DFT results

| compound | case | functional | remark | initial-state O 1s core-level binding energy shift relative to the O average in the defect-free film [eV] | change in the atom's initial-state O 1s binding energy on introducing the defect [eV] |
|---|---|---|---|---|---|
| amorphous InGaZnO4 of low density (4.75 g/cm³) | O atom (bonded to 1 In, 1 Ga and 1 Zn; 2.93 Å from the defect) at an O vacancy holding one H (charge -1; as H on metal; the missing O was bonded to 2 In, 1 Ga and 1 Zn; nearest metals Zn at 2.1 Å, Ga at 2.2 Å, In at 2.6 Å, Ga at 3.2 Å and In at 3.2 Å) | r²SCAN | not checked against measurements; a learned potential made the glass; it may ionize in a larger cell; metals trap two of the electrons, and in HSE06 such forms are almost never as stable as charge +1; includes a lasting rearrangement of the glass; without the cell's charged background, about 0.2 eV higher per unit of positive charge; with the core hole its sign may differ | -0.12 | 0.03 |